At the r2SCAN level, Si on Hf's site next to interstitial N in monoclinic HfO2 (space group P21/c) (charge -1, at a 4-fold site of O, C1 symmetry, atom: the defect's Si, with 3 O and 1 N as neighbours) shows a largest wavenumber from the one-atom partial Hessian (rest of the lattice frozen) of 639 cm-1, a single-atom vibrational frequency along the axis of intermediate stiffness with all other atoms frozen of 613 cm-1 and an Einstein-oscillator wavenumber ν̃_E for one atom vibrating along its axis of smallest force constant in an otherwise rigid lattice of 504 cm-1.
According to r²SCAN+rVV10//rev-vdW-DF2, the dissociation of adsorbed MoCl₅ into adsorbed MoCl₄ and Cl on H-covered, Si-terminated tetragonal MoSi₂(112) (7.3 H nm⁻²) (1.24 nm² cell) (remark: the same calculation in rev-vdW-DF2 missed its lab check on clean surfaces' barriers; the layer rearranges into a higher form than its reference, and a lower one may exist; it may split as it lands; the surface itself rearranges) has a transition-state energy relative to the adsorbed reactant of 0.79 eV.
At the r2SCAN level, an O atom (bonded to 3 In and 1 Zn; 3.07 Å from the defect) at an O vacancy holding two H (charge +2; as one H on metal and a hydroxyl; the missing O was bonded to 2 In, 1 Ga and 1 Zn; nearest metals In at 2.0 Å, In at 2.2 Å, Ga at 2.2 Å, Zn at 2.9 Å and Ga at 3.4 Å) in amorphous InGaZnO_x (In/Ga/Zn molar ratio 3/1/2) (remark: such values missed their lab check; a learned potential made the glass) shows a C_Q(¹⁷O) of 3.05 MHz and an electric-field-gradient (EFG) asymmetry η of 0.77.
According to r²SCAN+rVV10, one Ag adatom on unsupported graphene with a double vacancy whose 4 dangling bonds are each capped by one H (where it lands) (remark: this method missed its lab check) has a normal distance to the central plane of the 2D layer of 2.63 angstrom.
At the PBEsol level, the band of the bend of NH bonded to two Si (the 4th highest in wavenumber of 4 such; one mode per cell) at the reacting site after the step N-HfCl3* + NH3 → N-HfCl2(NH2)* + HCl (earlier: HfCl4 binds at N-H and loses Cl as HCl) on β-Si₃N₄(0001) functionalized with NH₂ at 6.0/nm² and NH at 6.0/nm² (1.5 nm² cell) (remark: not checked against measurements; the product may have lower forms; less sure, as it couples to atoms that were held) shows an infrared intensity per cell for polarization perpendicular to the surface of 4.1 km/mol.
At the optB88-vdW//rev-vdW-DF2 level, CH₃CH(CH)CH₃* → CH₃CH(C)CH₃* + H* on Al/Ni-terminated NiAl(110) (remark: the same calculation in rev-vdW-DF2 missed its lab check) shows a transition-state energy relative to the adsorbed reactant of 0.38 eV.
At the HSE06 level, oxygen vacancy near the HfO₂/Ge(001) interface (5.8 Å into the amorphous HfO2 from interface 2, the lower (001) face of Ge against HfO2, at a site bonded to 4 Hf, Fermi level at the VBM of Ge, against O2 molecules) (remark: one site in one model; includes a wider rearrangement of the stack; not converged with the cell's size; an unsure charge correction; a lower structure may be missing; not checked against measurements) shows an E_form(q = +2) of 0.37 eV.
At the ωB97M-V/SMD//B3LYP-D4 with no outer waters level, the aqueous equilibrium [TiOF2(OH)2]²⁻ + HF ⇌ [TiOF3(OH)]²⁻ + H2O (remark: not checked against measurements, and ωB97M-V/SMD's mean absolute error on binding constants is 8.1 log units) shows a log Keq at 25 °C of 12.2 and a standard-state reaction Gibbs free energy (25 °C) of -69.4 kJ mol⁻¹.
According to B3LYP-D4/C-PCM with 12 explicit outer waters, [MnF(H₂O)₅]²⁺ dissolved in water (octahedral, quintet) has a mean distance from manganese to the coordinated fluorine atoms of 1.803 angstrom, an average manganese–water bond length of 2.081 angstrom, a number of solute–H···OH₂ hydrogen bonds to the outer waters of 10 and a hydrogen-bond number NHB (donor: outer waters, acceptor: solute) of 1.
According to PBEsol, Pca21-phase ZrO₂ doped with 6.25% La and 3.12% Ce (cation-site basis) and containing 1.56% compensating O vacancies (O-site basis) (stress-free, one quasi-random Zr29La2CeO63 cell) (remark: not checked against measurements) has an average high-frequency dielectric constant ε∞ of 5.54.
According to r2SCAN, ScNiSn (space group P-62m) (r2SCAN structure) has a G/A (ballistic) across (0001) of 0.525 ×10¹⁵ S/m², a G/A (ballistic) across (10-10) of 0.0896 ×10¹⁵ S/m², a G/A (ballistic) across (11-20) of 0.0869 ×10¹⁵ S/m² and a G/A (ballistic) across (10-11) of 0.457 ×10¹⁵ S/m².
At the harmonic transition-state theory on RPBE//rev-vdW-DF2 level, the H-transfer step from adsorbed BHCl₂ to the Mo(321) surface, BHCl₂* → BCl₂* + H* (remark: a reactant or product has no intact minimum) shows a 200 °C forward rate constant, log10(k/s⁻¹) of 10.4, a 300 °C forward rate constant, log10(k/s⁻¹) of 11.0, a 400 °C forward rate constant, log10(k/s⁻¹) of 11.4 and a common logarithm of the reaction probability per molecule striking the surface from the gas at 300 °C of 0.0.
At the HSE06-D3(BJ)//r²SCAN+rVV10 level, the etch step (*Si)2(*SiF)SnF + HF(g) → (*Si)(*SiF)SnF2 + *SiH (HF breaking the Sn-Si back bond; Sn in place of the reacting Si atom) on Si(100)-(2×1):F with one F per dimer atom (1.18 nm² cell) (remark: r2SCAN+rVV10 missed its lab check on barriers) shows an E(TS) − E(adsorbed reactants) of 1.80 eV, a barrier height relative to the separated reactants of 1.26 eV and a reverse barrier of 0.93 eV.
According to ωB97M-V//ωB97X-D3(BJ), the gas-phase dissociation HfCl(NMe2)⁻ → HfCl + NMe2⁻ (remark: not checked against measurements) has a dissociation energy D_0 of 4.12 eV.
At the harmonic transition-state theory on rev-vdW-DF2 level, Ti(HCl)NCl* dissociation into TiNCl* and HCl* on the N/Ti-terminated TiN(100) surface (remark: this method missed its lab check on barriers; freeing the products takes more than this barrier; a reactant or product has no intact minimum) shows a 200 °C forward rate constant, log10(k/s⁻¹) of 10.4, a 300 °C forward rate constant, log10(k/s⁻¹) of 10.8 and a 400 °C forward rate constant, log10(k/s⁻¹) of 11.0.
At the r²SCAN+rVV10//rev-vdW-DF2 level, the SiN(C(CH₃)(NCH(CH₃)₂))(CH(CH₃)₂) adsorbate on the Ni/Si-terminated NiSi(111) slab (remark: the same calculation in rev-vdW-DF2 missed its lab check) shows a formation energy (gas-phase reference states: CH₄, NH₃, SiH₄, H₂) of 4.76 eV.
At the r²SCAN + T-matrix and Boltzmann transport level, F_O in monoclinic ZrO₂ (threefold O site, charge +1, no free-carrier scattering, averaged over directions) (remark: this method missed its lab check on dopants that give free carriers; the defect's scattering is probably a little low; the host's anharmonic force constants fit less well than usual) shows a n_defect for a 10% reduction in κL at 300 K of 3.6e+20 cm⁻³.
At the LAK on r²SCAN geometries level, an O atom (bonded to 2 In, 1 Ga and 1 Zn; 3.65 Å from the defect) at an O vacancy holding one H (charge +1; as H on metal; the missing O was bonded to 1 Ga and 3 Zn; nearest metals Ga at 1.8 Å, Zn at 1.9 Å, Zn at 2.9 Å, Zn at 3.1 Å and Ga at 3.3 Å) in a-InGaZnO₄ obtained at a quenching rate of 3 K ps⁻¹ (remark: such values missed their lab check; a learned potential made the glass; includes a lasting rearrangement of the glass) shows a C_Q(¹⁷O) of 2.05 MHz.
At the ωB97M-V with measured sublimation enthalpies and rev-vdW-DF2's formation energy of the solid level, the reaction Rh(C2H4)2Cp(g) + 3/2 Al(CH3)2Cl(g) → RhAl(s) + 1/2 AlCl3(g) + CpH(g) + 2 C2H4(g) + 3/2 C2H2(g) + 5/2 H2(g) (remark: this method missed its lab check) shows an enthalpy change of the reaction at 298 K of 2.38 eV.
According to G0W0 from r²SCAN + r²SCAN relaxation energies, Asᵢ in Al₇BN₈ (space group Cm) (an ordered alloy) (remark: a lower state may be missing; a charge may not be stable; the carriers may be the host's own; the host's gap may be too narrow; not converged with the cell's size; not checked against measurements) has a (2-/3-) thermodynamic transition level above the valence band edge of 5.24 eV.
According to ωB97M-V without VV10//ωB97X-D3(BJ), gaseous ZrCl(OEt) (name: chloro(ethoxo)zirconium) (remark: a ground state's spin is unsure) has a permanent dipole moment (PDM) of 3.25 D.
According to PBEsol, the band of the skeletal bend at Mo bonded to Cl, two O and Si (mixed with the Mo-Cl stretch of Cl bonded to Mo; one mode per cell) at the reacting site after the step Si-H* + MoO2Cl2 → Si-MoO2Cl* + HCl on 4H-SiC(0001) surface with each topmost Si atom terminated by one H (1.0 nm² cell) (remark: the product may have lower forms) has a ν̃_harm of 338 cm-1.
According to PBE0-D3(BJ)//ωB97X-D3(BJ), the gas-phase dissociative electron attachment e⁻ + MoO2Me → MoO2⁻ + CH3 (remark: not checked against measurements) has a thermochemical threshold at 0 K of 0.91 eV.
According to HSE06 on r²SCAN geometries, an extra sodium atom in compacted amorphous SiO₂ (charge +1, Fermi level at mid-gap, mean over cells' lowest sites) (remark: not checked against measurements; the glass is a bond-switching model) has a solution energy referenced to the isolated Na atom of -3.05 eV.
At the optB88-vdW//rev-vdW-DF2 level, Al(CH3)3 adsorbed on Al-terminated θ-CuAl2(001) precovered with 2.2 acac per nm² (1.83 nm² cell, acac: acetylacetonate) (remark: the same calculation in rev-vdW-DF2 missed its lab check on clean surfaces; the layer has a lower arrangement that the search missed; the clean surface's cell may differ in width; it binds differently on the clean surface) shows a change in adsorbate binding energy from the clean surface (positive = weakened, negative = strengthened) of 0.40 eV.
At the rev-vdW-DF2 level, N₂ adsorbed on Ir(111) already carrying 7.8 NH adsorbates per square nanometre (1.03 nm² cell) (remark: the layer rearranges into a higher form than its reference, and a lower one may exist) shows a net adsorbate charge (Bader partitioning of the electron density) of -0.33 e, a ΔΦ_ads of 0.36 eV and an upper end of the adsorbate's harmonic vibrational spectrum of 2054 cm-1.
At the r²SCAN+rVV10 level, the reaction GeH3* → GeH2* + H* (decomposition of an adsorbed fragment; the group's H moves to a surface Si atom that is three or more bonds from its site, and its Ge atom bonds to a surface Ge atom that is two bonds from its site) at the two atoms of one dimer (Si-GeH3 and Si-H) on otherwise clean Si(001)-2×1, with one Ge atom in the nearest like top site that isn't bonded to the site (2.36 nm² cell) (remark: not checked against measurements; a bare dimer is flat rather than buckled in some state) shows a reaction energy ΔE of -0.58 eV and a ΔEr to the product at the lowest-energy site found of -1.05 eV.
According to rev-vdW-DF2//r²SCAN+rVV10, the reaction Hf(PMe3)2* + 4 F* → Hf vacancy + HfF4(PMe3)2(g) at a top Hf atom (originally bonded to 6 F) on HfF₄ (100) (1.52 nm² cell) (remark: not checked against measurements; a state may be metastable) has an energy required for desorption of the etch product of 2.87 eV.
At the LAK level, CaCu₄P₂ (space group P4₂/mnm) (r2SCAN structure) shows a ⟨vF⟩ of 5.88 ×10⁵ m/s.
According to a collision-limit estimate on CCSD(T)//PBE0-D3(BJ), the gas-phase reaction AlHF2 → AlF2 + H (remark: not checked against measurements) has a log10 of the upper limit to the high-pressure-limit rate constant (s⁻¹) at 200 °C of -23.2, a log10 of the upper limit to the high-pressure-limit rate constant (s⁻¹) at 300 °C of -16.2 and a log10 of the upper limit to the high-pressure-limit rate constant (s⁻¹) at 400 °C of -11.3.
At the transition-state theory on rev-vdW-DF2//r²SCAN+rVV10 level, the reaction O-H* + SiH3(nBu) → O-SiH2(nBu)* + H2 (SiH3(nBu) = butylsilane) on amorphous SiO₂ surface bearing 4.1 OH groups per nm² (1.45 nm² cell, gas at 10 Pa) (remark: this method missed its lab check on sticking probabilities; one patch of a glass that a learned potential made; the slab has a lower form) shows a log10(net TOF / s⁻¹) at 150 °C, without competing reactions of -10.8, a log10(net TOF / s⁻¹) at 250 °C, without competing reactions of -9.1, a log10(net TOF / s⁻¹) at 350 °C, without competing reactions of -8.0 and a log10(net TOF / s⁻¹) at 450 °C, without competing reactions of -7.1.
According to r²SCAN+rVV10, a Pca2_1 Hf₀.₅Zr₀.₅O₂ (011) slab in vacuum (8 cation layers) (polar axis c, Hf and Zr in alternate planes, at +1.5% biaxial strain, with 1 × (OH⁻ added on the positive face and H⁺ added on the negative face) per 39 Å² cell) (remark: not checked against measurements) has an interlayer spacing between cation layers 7 and 8 (numbered from the positively polarized surface) of 1.565 angstrom.